Computed values

- wurtzite cadmium sulfide (P6$_{3}$mc), Al dopant on a Cd site, 1 in every 18 substituted: GGA-PBEsol lattice parameter along the a axis 4.107 Å, unit-cell parameter c 6.716 Å, average of the 4 shortest interatomic distances from the doping site 2.303 Å, relative change in volume per atom -0.367 %
- Hf1 O8 Ti2 Zr1 (Imm2), Bi dopant on a Ti site (site 2 of 2), 1 in every 6 substituted: GGA-PBEsol lattice parameter along the a axis 6.727 Å, lattice parameter b 6.733 Å, unit-cell parameter c 6.265 Å, average of the 6 shortest interatomic distances from the doping site 2.193 Å, relative change in volume per atom 3.380 %
- Mo2 S2 Se1 Te1, atomically thin sheet: GGA-PBEsol lattice parameter along the a axis 3.256 Å, lattice parameter b 5.625 Å, vertical distance between the top and bottom atoms 3.428 Å
- Cu1 Ni1 Ti1 (I4mm), Fe dopant on a Ni site, 1 in every 9 substituted: DFT-LDA lattice parameter along the a axis 3.053 Å, unit-cell parameter c 7.770 Å, average of the 10 shortest interatomic distances from the doping site 2.518 Å, relative change in volume per atom -0.001 %
- Fe3Pt2Pd3Ni4 (P2/m), Mn substituting for Pt, 1 in 4: GGA-PBEsol lattice parameter along the a axis 5.246 Å, lattice parameter b 3.656 Å, unit-cell parameter c 8.276 Å, average of the 12 shortest interatomic distances from the doping site 2.595 Å, relative change in volume per atom -0.915 %
- C8 Nb1 Si7 (P3m1), Ga dopant on a Si site (site 6 of 7), 14.3% Ga-doped: DFT-LDA lattice parameter along the a axis 3.110 Å
- boron arsenide (I$\bar{4}$m2), C dopant on a B site, doped with 25% carbon and biaxially strained by -0.8% in the (001) plane: GGA-PBE lattice parameter along the a axis 3.381 Å, unit-cell parameter c 4.784 Å, average of the 4 shortest interatomic distances from the doping site 2.081 Å, relative change in volume per atom -1.027 %
- cesium magnesium chloride, (11$\bar{2}$0) thin film, around 7 Å in thickness, indices relative to the ordered structure's axes: GGA-PBE lattice parameter along the a axis 6.261 Å, lattice parameter b 12.88 Å, mean nearest-neighbour (NN) spacing 2.693 Å, vertical distance between the top and bottom atoms 6.739 Å
- Ga1 In1 O3 (P1), Al dopant on a Ga site (4-fold site), 1 in every 6 substituted: GGA-PBE lattice parameter along the a axis 3.212 Å, lattice parameter b 6.454 Å, unit-cell parameter c 6.431 Å, average of the 4 shortest interatomic distances from the doping site 1.834 Å, relative change in volume per atom -0.976 %
- As1 In5 Sb4 (R3m), Te dopant on a Sb site (site 3 of 4), 25% Te-doped: GGA-PBE lattice parameter along the a axis 4.706 Å, unit-cell parameter c 57.06 Å, average of the 4 shortest interatomic distances from the doping site 2.973 Å, relative change in volume per atom 3.858 %
- magnesium chloride (P4$_{2}$/mnm), -1% biaxial strain in the (001) plane: GGA-PBE lattice parameter along the a axis 5.954 Å, unit-cell parameter c 3.761 Å
- strontium hafnate (Cmcm), N dopant on an O site (site 3 of 3), 4.17% N-doped: r²SCAN lattice parameter along the a axis 8.100 Å, lattice parameter b 8.261 Å, unit-cell parameter c 8.164 Å, average of the 2 shortest interatomic distances from the doping site 2.132 Å, relative change in volume per atom 0.515 %